First-principles data

When rock-salt ZrP is calculated with SCAN (remark: doubtful: the k-mesh, or the interpolation on it, may be too coarse), the density of states within about 0.4 eV of the Fermi level is 0.450 states/eV per atom.
We ran rSCAN on orthorhombic FeTe2 and found that its density of states within about 0.4 eV of the Fermi level is 0.129 states/eV per atom.
We ran DFT-PBE on orthorhombic In2Al5Ga intermetallic (Fmmm) and found that its density of states within about 0.4 eV of the Fermi level is 0.422 states/eV per atom and its energy of mixing from InAl3 and InGa3 in the Pmmm structure is 18.15 meV/atom.
We ran DFT-PBEsol on NbSi2 (P3112) and found that its density of states within about 0.4 eV of the Fermi level is 0.326 states/eV per atom.